Calculations on Ba4In5GaSi2 (Imm2) with PET-OMat-S (machine-learned potential) yield a formation energy of -0.37 eV per atom.